DFT results

r²SCAN+rVV10 gives the band of the bend of OH bonded to three Ti (mixed with the symmetric Ti-O stretch of O bonded to three Ti; the higher in wavenumber of 2 such; 3 modes per cell) on TiN(111) capped by a complete O layer occupying the sites the next N layer would take, one O in three bearing H (cell covering 0.9 square nanometres) (remark: an idealized termination) a contrib. of named motion to band of 54 %.
ωB97M-V//r²SCAN+rVV10 predicts that the etch step *OH + *OH → *O + H2O(g) (H2O forming from OH and a neighbouring OH; once the site has reacted with 2 HCl) on clean m-WO3(001) (simulation cell with a 1.08 nm² cross-section parallel to the surface) (remark: not checked against measurements; other bonds change too; the initial surface may have a lower form) has a ΔE to separated products, best site found of 0.65 eV.
harmonic transition-state theory on RPBE//rev-vdW-DF2 predicts that the reaction N2H4* → NH2NH* + H* on Mo(110) precovered with 1.7 C6H6 per nm² (1.75 nm² cell) (remark: any barrier to entering the layer is left out) has a log₁₀ of the reaction probability per gas-surface collision at 300 °C, without blocking by the layer of -5.1.
DD-RSH-CAM predicts that the palladium interstitial (Pd_i) in HfZrO4 (P-1) (ordered phase of the alloy) has a nearest-neighbor Pd-O distance (charge state -3) of 2.16 Å.
one-shot HSE06 on r²SCAN+rVV10 orbitals and geometries gives a freestanding ZrO2 membrane with (-111) faces and 6 cation layers, derived from the monoclinic P21/c polymorph (with 2 H2O taken up on each face, doped with 1 La for Zr and 1 interstitial H per 44 Å² cell, dopants in the outermost cation layer) (remark: the same calculation in r2SCAN+rVV10 missed its lab check) a segregation energy E_seg relative to the centre of the film (negative if favourable) of -1.647 eV per La.
HSE06 on r²SCAN geometries gives an O atom (bonded to 2 In and 2 Zn; 3.16 Å from the defect) at interstitial H (charge -1; as a hydroxyl; nearest metals In at 2.3 Å, Zn at 2.5 Å, In at 2.5 Å, In at 2.7 Å and Zn at 3.0 Å) in a-In–Ga–Zn–O with cation ratio In:Ga:Zn = 5:1:3 (remark: such values missed their lab check; a learned potential made the glass; metals trap two of the electrons, and in HSE06 such forms are almost never as stable as charge +1; includes a lasting rearrangement of the glass) a C_Q(¹⁷O) of 2.26 MHz.
hybrid DFT (HSE06) gives a Si vacancy near the interface of HfO2/SiO2 on Si(001) (4.4 Å into the Si from interface 1, the upper (001) face of Si against SiO2, at a site bonded to 4 Si, Fermi level at the VBM of Si, against Si) (remark: one site in one model; a nearby site is lower; a lower state of another sort isn't counted; not checked against measurements) a formation energy (q = +1) of 4.00 eV and a formation energy (q = -1) of 4.70 eV.
rev-vdW-DF2 gives CH3CH(CH3)CH3(ads) on RuAl(110) with Al/Ru termination (remark: this method missed its lab check on binding energies) a free energy of adsorption with harmonic vibrational contributions at 200 °C and 10 Pa of 0.53 eV, a free energy of adsorption with harmonic vibrational contributions at 300 °C and 10 Pa of 0.75 eV and a free energy of adsorption with harmonic vibrational contributions at 400 °C and 10 Pa of 0.98 eV.
hybrid DFT (HSE06) predicts that the boron–boron complex (BN–BN) in h-BN (P63/mmc) (at the measured lattice, charge -1, spin 1/2, about Cs symmetry, nucleus: B with 4 B at 1.56 to 1.82 Å, part of the defect and with the most spin, mean of 2 alike) has a ¹¹B nuclear quadrupole coupling eQV_zz/h of -2.64 MHz, a η of 0.71, a N↑ − N↓ in the atom's Voronoi cell of 0.189 electrons, a s-orbital spin population in the atom's PAW sphere of 0.003 electrons and a p-orbital spin population in the atom's PAW sphere of 0.096 electrons.
optB86b-vdW on r²SCAN geometries gives a gallium atom occupying a carbon lattice site (GaC) in TiC (Fm-3m) (remark: not checked against measurements) a solution energy of Ga relative to bulk Ga and diamond of 3.59 eV.
transition-state theory on HSE06-D3(BJ)//r²SCAN+rVV10 with a ωB97M-V cluster correction predicts that the reaction O-GeF3* + H2O → O-GeF2(OH)* + HF (co-reactant's ligand exchange; following O-H* + GeF4 → O-GeF3* + HF; the grafted Ge is bonded to one O of the surface) on SiO2(101) (α-cristobalite, 4.9 single silanols/nm²) (calculated in a cell of 1.63 square nanometers) (remark: r2SCAN+rVV10 missed its lab check on barriers; a higher saddle may lie on the way; the products lie above the transition state) has a log10 of the rate constant (s⁻¹) for reaction from the adsorbed state at 300 °C of 8.7 and a log10 of the rate constant (s⁻¹) for reaction from the adsorbed state at 400 °C of 9.2.
r²SCAN-D4//rev-vdW-DF2 gives solid Pd(C11H21N2)(allyl) (C11H21N2 has SMILES CC(=CC(C)=NC(C)C)[N-]C(C)C) (molecular crystal in the P21/c structure, primitive cell of 4 formula units) (remark: the same calculation in rev-vdW-DF2 missed its lab check on differences between like compounds) an energy of sublimation in the static-lattice approximation of 109.9 kJ mol⁻¹, a sublimation enthalpy at 298 K from the static energy with a −2RT correction of 105.0 kJ mol⁻¹ and a van der Waals (D4) contribution to the static-lattice sublimation energy of 71.1 kJ mol⁻¹.
PBEsol on HSE06 geometries predicts that a platinum atom occupying a gallium lattice site (PtGa) in GaP (charge +1, spin 1, about Cs symmetry, nucleus: P with 4 Ga at 2.36 Å, 5.95 Å from the atom with the most spin, mean of 2 alike) (remark: the ground state is unsure) has a N↑ − N↓ in the atom's Voronoi cell of 0.029 electrons.
rev-vdW-DF2 gives iron atom replacing zirconium in a free-standing 1T-ZrSe2 monolayer a thermodynamically stable charge state with the Fermi level at mid-gap of -1 e.
HSE06 (partly with r²SCAN force constants) + T-matrix and Boltzmann transport gives a molybdenum atom occupying a silicon lattice site (MoSi) in 4H-SiC (4H structure, defect on Si_k with net charge +1 and 1 unpaired electron, carrier scattering not included, 1e20 defects per cm³) (remark: the same calculation in r2SCAN missed its lab check on dopants that give free carriers; leaves out scattering by the defect's spin or reorientation; rough, as its electronic state depends on the k-points; the force constants are rough) an average phonon-defect scattering rate at 2 THz due to the mass difference only of 0.50 ns⁻¹, an average phonon-defect scattering rate at 3 THz due to the mass difference only of 3.5 ns⁻¹, an average phonon-defect scattering rate at 4 THz due to the mass difference only of 19 ns⁻¹, an average phonon-defect scattering rate at 6 THz due to the mass difference only of 320 ns⁻¹, an average phonon-defect scattering rate at 8 THz due to the mass difference only of 91 ns⁻¹ and an average phonon-defect scattering rate at 12 THz due to the mass difference only of 60 ns⁻¹.
DFT-LDA gives layered hexagonal ZnS alloyed with Mg (25% of the cation sublattice), flat layers imposed (no applied stress, one SQS realization with cell contents Zn36Mg12S48) (remark: not checked against measurements) a total energy difference with respect to the wurtzite phase of 275.7 meV per formula unit.
DFT (r2SCAN) gives a Ga atom (with a share of the trapped electrons; neighbours O at 1.86, 1.89 and 1.94 Å; nearest metal Ga at 2.47 Å; 3.79 Å from the defect) at interstitial H (charge -1; as a hydroxyl; nearest metals Zn at 2.4 Å, Zn at 2.5 Å, Ga at 2.6 Å, Zn at 2.7 Å and Ga at 3.2 Å) in non-crystalline Ga-Zn oxide of metal composition Ga:Zn = 1:2 (remark: a learned potential made the glass; the structure isn't a minimum in HSE06; metals trap two of the electrons, and in HSE06 such forms are almost never as stable as charge +1; includes a lasting rearrangement of the glass) a gain ΔN_s in sphere-integrated s-state occupation, referenced to the same atom in the defect-free system of 0.09.
PBE0-D3(BJ)/SMD//B3LYP-D4 with no outer waters and a literature proton hydration energy predicts that the single-electron reduction of neutral [CrF3(H2O)3] to [CrF3(H2O)2]⁻ with dissociation of H2O (aq) (remark: the same calculation in ωB97M-V/SMD missed its lab check; the method's mean absolute error on like measurements is 0.38 V; a structure keeps a stray imaginary mode) has a standard half-cell reduction potential versus SHE of -0.82 V.
hybrid DFT (HSE06) gives a vacancy of O in θ-Al2O3 (C2/m) (on the O site with 3 Al neighbours at a mean 1.79 Å, net spin 0 μB at charge 0 and 1 μB at charge -1) (remark: from an extrapolated curve; such values missed their lab check) a Franck–Condon relaxation energy in charge state -1 after a vertical transition from charge state 0 of 1.10 eV and a HR factor, q = -1, starting at the q = 0 geometry of 16.
hybrid DFT (HSE06) predicts that the aluminum–hydrogen complex (Al_Si–H_i) in β-Si3N4 (P63/m) (total magnetic moment 0 μB for q = 0 and 1 μB for q = -1, metastable configuration at q = 0) (remark: a lower electronic state was found; one charge is never the lowest (negative U); one vibration describes it poorly; from an extrapolated curve; such values missed their lab check) has a HR factor, q = -1, starting at the q = 0 geometry of 39.
LAK on r²SCAN geometries predicts that an O atom (bonded to 1 Ga and 2 Zn; 3.17 Å from the defect) at an O vacancy with one H 2.2 Å away (charge -1; as H on metal; the missing O was bonded to 1 In, 1 Ga and 1 Zn; the metals nearest to the vacant site are In at 1.6 Å, Ga at 1.7 Å, Zn at 2.5 Å, Zn at 2.7 Å and Ga at 3.7 Å) in a-InGaZnO4 (remark: such values missed their lab check; a learned potential made the glass; metals trap two of the electrons, and in HSE06 such forms are almost never as stable as charge +1) has a C_Q(¹⁷O) of 3.82 MHz.
HSE06//r²SCAN+rVV10 gives H-passivated Ge(111), one H per top Ge, with 7.2 nm⁻² O added by adsorption (simulation cell with a 1.25 nm² cross-section parallel to the surface) (remark: r2SCAN+rVV10 missed its lab check on level shifts) an E_VBM − E_vac for the upper half of the slab of -5.17 eV and a vacuum-referenced CBM projected on the upper half of the slab of -4.17 eV.
HSE06 on r²SCAN geometries gives a Zn atom (bonded to 4 O; 3.99 Å from the defect) at an O vacancy holding one H (charge -1; as H on metal; the missing O was bonded to 2 In, 1 Ga and 1 Zn; nearest metals In at 2.0 Å, In at 2.2 Å, Zn at 2.5 Å, Ga at 3.0 Å and Zn at 3.1 Å) in a-In–Ga–Zn–O with cation ratio In:Ga:Zn = 2:1:3 (remark: such values missed their lab check; a learned potential made the glass; metals trap two of the electrons, and in HSE06 such forms are almost never as stable as charge +1) a ⁶⁷Zn quadrupole coupling constant (C_Q) of -15.5 MHz.
RPBE//r²SCAN+rVV10 predicts that the reaction Fe(hfac)2* + F* + Hhfac(g) → Fe(hfac)3* + HF(g) at a top Fe atom (originally bonded to 5 F) on 5-fold site on the FeF3(01-12) surface (simulation cell with a 1.33 nm² cross-section parallel to the surface) (remark: not checked against measurements; a state may be metastable; crowded by its periodic images) has an energy of reaction for ligand uptake of 0.78 eV.